Simulation summary

PET-OMat-S (machine-learned potential) predicts that the (010) face of FeNiB2 (Pmc21) (7.9 Å film) has a surface energy of 2.32 J/m².

GGA-PBEsol predicts that P(N) (next to 2 Hf and 4 Ti) in HfTiN2 (P4/mmm) (25% P) has a lattice constant a of 3.214 Å, a lattice constant c of 4.605 Å, a mean distance from the doped site to its 6 nearest neighbours of 2.338 Å and a change in volume per atom of 13.69 %.

r²SCAN predicts that a free-standing 2D crystal of orthorhombic GeS (Pnma) (2 layers) (remark: doubtful) has a hole mass (harmonic mean over directions) of 0.380 m_e.

r2SCAN+rVV10 predicts that the (001) face of B1 ZrN (11.4 Å film) (remark: doubtful: it includes the strain energy of another functional's geometry) has a surface energy of 1.84 J/m².